Computed values

Within HSE06-D3(BJ)//r²SCAN+rVV10, the reaction C2H4(g) → C2H4* (addition to dangling bonds; one C atom bonds to each site) at two top atoms that face each other across a trough (bare Ge and bare Ge) on otherwise H-terminated Si(110) (lateral cell area of 1.25 nm²) (remark: r2SCAN+rVV10 missed its lab check on barriers) is found to have a transition-state energy relative to the adsorbed state of 0.22 eV, a ΔE‡ measured from the infinitely separated reactants of -0.29 eV, an activation energy for the back reaction of 2.09 eV and an energetic span of the reaction path (largest rise from any state to a later one) of 0.22 eV.
Within RPBE//r²SCAN+rVV10, the etch step *NH + HF(g) → F (on 1 Al) + *NH-H (HF splitting its H-F bond) on AlN(10-10) with one OH on each top Al and one H on each top N (A = 0.93 nm² per surface cell) (remark: not checked against measurements; the surface is metastable, as it has a lower form) is found to have a ΔE‡ relative to the adsorbed state of 2.08 eV, a relative energy of the transition state, with the separated reactants as zero of 1.67 eV and an energy barrier for the back reaction of 0.18 eV.
The reaction Bi (second layer) + Ge (top layer) → Bi (top layer) + Ge (second layer) (direct exchange between the top two layers; the two bonded atoms swap places directly, with no adatom or vacancy to help) on clean Ge(001)-(2×1) (lateral cell area of 2.56 nm²) was studied in RPBE//r²SCAN+rVV10 (remark: not checked against measurements; its electronic state is in doubt; may be too high, as neighbouring dimers tilt alike at a saddle), where its Ea equals 0.61 eV and its activation energy for the back reaction equals 1.50 eV.
Within RPBE//r²SCAN+rVV10, the etch step (*O)SiCl3 + HCl(g) → *OH + SiCl4(g) (HCl breaking the last Si-O back bond; once the site has reacted with 2 HCl) on α-cristobalite SiO2(101) surface with a coverage of 4.9 Cl/nm² (1.63 nm² slab model) (remark: r2SCAN+rVV10 missed its lab check on barriers) is found to have an intrinsic activation barrier (referenced to the adsorbed reactants) of 2.01 eV, a transition-state energy minus the sum of the isolated reactant energies of 2.06 eV, an energy barrier for the back reaction from the adsorbed product complex of 2.18 eV and an effective barrier (largest energy rise from an earlier to a later state along the pathway, including desorption) of 2.06 eV.
Within RPBE//r²SCAN+rVV10, the reaction Si2H5* + H* → SiH2* + SiH4(g) (elimination from an adsorbed fragment; the group's SiH3 leaves with the other site's H, and its Si atom bonds to that site) at neighbouring atoms of two dimers in one row (Ge-Si2H5 and Ge-H) on otherwise H-covered Ge(001) with a (2×1) reconstruction (lateral cell area of 2.56 nm²) (remark: not checked against measurements; a lower path may exist) is found to have an Ea of 2.35 eV and a reverse barrier height with respect to the products in their adsorbed state of 1.50 eV.
The etch step CF3I(g) → CF3 (on 1 In) + I (on 1 P) (CF3I breaking its C-I bond) on clean InP(110) (A = 1.47 nm² per surface cell) was studied in RPBE//r²SCAN+rVV10 (remark: not checked against measurements), where its ΔE‡ relative to the adsorbed state equals 1.01 eV, its relative energy of the transition state, with the separated reactants as zero equals 0.99 eV and its energy barrier for the back reaction equals 0.88 eV.
The reaction BCl3 → BCl2* + Cl* (dissociative adsorption) on bare (0001) surface of α-Al2O3 (lateral cell area of 1.37 nm²) was studied in RPBE//r²SCAN+rVV10 (remark: r2SCAN+rVV10 missed its lab check on barriers), where its transition-state energy relative to the adsorbed state equals 0.02 eV and its ΔE‡ measured from the infinitely separated reactants equals -0.95 eV.
Within rev-vdW-DF2//r²SCAN+rVV10, the etch step SF6(g) → 2 F (each on 1 Si) + SF4 (near the surface, with no covalent bond to it), with the surface's Si-Si parted (SF6 breaking its S-F bond) on 2×2 Si(111) (adatoms plus rest atoms), clean (A = 1.54 nm² per surface cell) (remark: not checked against measurements) is found to have a ΔE‡ relative to the adsorbed state of 0.18 eV, a relative energy of the transition state, with the separated reactants as zero of -0.06 eV, an energy barrier for the back reaction of 4.41 eV and an effective barrier, defined as the largest rise from any state to a later state of 0.18 eV.
The reaction Mg(C5H5)2(g) + H* → MgC5H5* + C5H6(g) (exchange with a surface group; the molecule's C atom bonds to the surface group's H atom, and the rest of the molecule stays on the surface) at a surface P atom on H-covered GaP(001), 2×2 reconstructed (one H per dimer, 1.18 nm² cell) was studied in HSE06-D3(BJ)//r²SCAN+rVV10 (remark: not checked against measurements), where its transition-state energy relative to the adsorbed state equals 0.74 eV, its ΔE‡ measured from the infinitely separated reactants equals -0.22 eV, its reverse barrier height with respect to the products in their adsorbed state equals 0.15 eV and its overall reaction barrier, maximum energy rise from any state to a subsequent state, including product desorption equals 0.92 eV.
Within r²SCAN+rVV10, the reaction PH3(g) + CH3* → PH2* + CH4(g) (exchange with a surface group; the molecule's H atom bonds to the surface group's C atom, and the rest of the molecule stays on the surface) at a surface In atom on otherwise clean InAs(110) (a neighbouring As bears H, 1.57 nm² cell) (remark: not checked against measurements) is found to have a transition-state energy relative to the adsorbed state of 1.02 eV, a ΔE‡ measured from the infinitely separated reactants of 0.26 eV and a reverse barrier height with respect to the products in their adsorbed state of 1.41 eV.
Within HSE06-D3(BJ)//r²SCAN+rVV10, the reaction N-Ta(NH2)(NMe2)3* + NH3 → N-Ta(NH2)2(NMe2)2* + HNMe2 (co-reactant's ligand exchange; following N-H* + Ta(NMe2)5 → N-Ta(NMe2)4* + HNMe2 and then N-Ta(NMe2)4* + NH3 → N-Ta(NH2)(NMe2)3* + HNMe2; the grafted Ta is bonded to one NH of the surface) on NH2/NH-terminated β-Si3N4(0001) (6.0 and 6.0 nm⁻², respectively) (lateral cell size 1.50 nm²) (remark: r2SCAN+rVV10 missed its lab check on barriers) is found to have a transition-state energy above the adsorbed reactants of 0.85 eV, an energy of the activated complex with the isolated reactants taken as zero of 0.45 eV, a back-reaction barrier from the surface-bound products of 0.40 eV and an effective barrier with desorption included (largest climb from any state to a later one along the reaction path) of 0.85 eV.
The reaction ZrCp(NMe2)3 → Zr(C5H5)(NMe2)2* + NMe2* (dissociative adsorption) on m-HfO2(-111) (clean) (lateral cell area of 1.31 nm²) was studied in RPBE//r²SCAN+rVV10 (remark: r2SCAN+rVV10 missed its lab check on barriers; a more strongly bound state lies off this path), where its transition-state energy relative to the adsorbed state equals -0.03 eV and its energetic span of the reaction path (largest rise from any state to a later one) equals 1.25 eV.
Within rev-vdW-DF2//r²SCAN+rVV10, the reaction AlCl3(g) → AlCl2* + Cl* (dissociative adsorption; AlCl2 goes to the N atom and Cl to the In atom) at two top atoms that face each other across a trough (bare In and bare N) on unpassivated clean InN(10-10) surface (lateral cell area of 1.61 nm²) (remark: r2SCAN+rVV10 missed its lab check on barriers) is found to have a transition-state energy relative to the adsorbed state of 0.37 eV, a ΔE‡ measured from the infinitely separated reactants of -2.99 eV and an activation energy for the back reaction of 0.53 eV.
Within r²SCAN+rVV10, the reaction AsH2C(CH3)3(g) → AsHC(CH3)3* + H* (dissociative adsorption) at the two atoms of one dimer (bare As and bare As) on clean GaAs(001)-c(4×4)β (the dimer is the middle one of its block, 1.28 nm² cell) (remark: this method missed its lab check on barriers) is found to have a transition-state energy relative to the adsorbed state of 1.68 eV, a ΔE‡ measured from the infinitely separated reactants of 1.19 eV and an energetic span of the reaction path (largest rise from any state to a later one) of 1.68 eV.
Within ωB97M-V//r²SCAN+rVV10, the ligand transfer F* + SiCl3(CH3) → Cl* + SiFCl2(CH3), which hands Cl to a top La atom (originally bonded to 9 F) on LaF3(0001) (A = 1.33 nm² per surface cell) (remark: r2SCAN+rVV10 missed its lab check on barriers; other bonds change too) is found to have a ΔE‡ relative to the adsorbed state of 0.24 eV, a relative energy of the transition state, with the separated reactants as zero of -0.44 eV, an energy barrier of the back reaction from the adsorbed products of 0.97 eV and an overall activation energy with desorption included, taken as the largest climb from any state to a later one of 0.74 eV.
The etch step NF3(g) → 3 F (each on 3 Ti) + N (on 3 Ti) (NF3 breaking its N-F bond) on bare TiN(111), ending in Ti (0.93 nm² cell) was studied in r²SCAN+rVV10 (remark: not checked against measurements; no saddle was found; r2SCAN+rVV10's magnetism here may be an artefact), where its reaction barrier with respect to the path's starting point equals 0.00 eV.